Computed values

Q: What does r²SCAN give for BeO in P6_3mc (wurtzite, uniaxial tension along [10-10], all other stress components relaxed)?
A: The transverse strain (along [-12-10], at 13.2% tensile strain) is -1.6 %, the transverse strain (along [-12-10], at 14.1% tensile strain) is -1.6 %, the transverse strain (along [-12-10], at 14.6% tensile strain) is -1.6 %, the transverse strain (along [-12-10], at 14.8% tensile strain) is -1.6 % and the transverse strain (along [-12-10], at 15% tensile strain) is -1.6 %.

Task: estimate the LAK ΔSCF on r2SCAN geometries result for an O atom (neighbours Ga at 1.88 Å (which has 4 O), Zn at 1.98 Å (4 O), Zn at 2.04 Å (4 O), In at 2.48 Å (6 O)) in amorphous oxide with a metal composition of In:Ga:Zn = 1:2:1 (defect-free, melt-quenched sample 6) (remark: not checked against measurements; a learned potential made the glass).
Answer: core-level O 1s binding-energy shift (relative to its element's mean in the defect-free film) 0.01 eV

Task: estimate the r2SCAN with half a core hole result for an O atom (neighbours In at 2.15 Å (which has 5 O), In at 2.21 Å (5 O), In at 2.22 Å (5 O), In at 2.38 Å (6 O); 2.33 Å from the defect) at an O vacancy (charge 0; the missing O was bonded to 2 In and 1 Ga; nearest metals Ga at 1.6 Å, In at 2.0 Å, In at 2.6 Å, In at 3.1 Å and In at 3.4 Å) in In-Ga-O in the amorphous phase (In:Ga at. ratio 2:1) (remark: such values missed their lab check; a learned potential made the glass).
Answer: shift of the onset of the O K-edge absorption (relative to the same atom without the defect) -0.22 eV and shift of the centroid of the O K-edge absorption (relative to the same atom without the defect) -0.40 eV

Task: estimate the optB88-vdW//rev-vdW-DF2 result for the reaction HfH(cyclo[CCHCHCHCH])(NH)Cl* → HfH(cyclo[CCHCHCHCH])Cl* + NH* on Hf/N-terminated HfN(100) (remark: the same calculation in rev-vdW-DF2 missed its lab check).
Answer: activation barrier from the adsorbed reactant 1.67 eV

Task: estimate the r2SCAN+rVV10 result for AlEt3 adsorbed on θ-TaN(0001), with a full layer of NH in the places of the next N (adsorbed as the whole molecule, 1.12 per square nanometre) (remark: an idealized termination).
Answer: deformation energy of the surface 0.82 eV, deformation energy of the adsorbate 0.84 eV, interaction energy of the deformed adsorbate and surface -2.70 eV and nonlocal dispersion term of the adsorption energy -0.70 eV

Task: estimate the r2SCAN molecular dynamics result for the recoil ejection of H from the surface of silicon (100) (clean p(2×2) asymmetric-dimer starting surface, HBr uptake 5.1 nm⁻²) (3.932 eV primary knock-on atom H, 1.07 Å deeper than the outermost atom, 1 H–Si bond to the slab, directed along the normal toward vacuum, 1.18 nm² cell, 0 K, one simulation).
Answer: magnetic moment within the H's atomic spheres (at 84.98 fs) 0.37 μB and magnetic moment within the H's atomic spheres (at 96.96 fs) 0.38 μB

Task: estimate the PBEsol on HSE06 geometries result for Cl on O's site next to Hf on Zr's site in monoclinic ZrO2 in P21/c (charge 0, spin 1/2, on the O site with 3 Zr at a mean 2.09 Å, about C1 symmetry, nucleus: Hf with 6 O at 2.03 to 2.34 Å and 1 Cl at 2.42 Å, part of the defect, 4.63 Å from the atom with the most spin).
Answer: net spin on the atom (in its Voronoi cell) 0.001 electrons

Q: What does r2SCAN+rVV10 give for one H atom on a suspended h-BN monolayer with a V_B whose 3 rim atoms are O-substituted (where the atom lands)?
A: The calculated gap between the filled and empty levels at Γ (in a periodic sheet of 71 atoms) is 3.80 eV.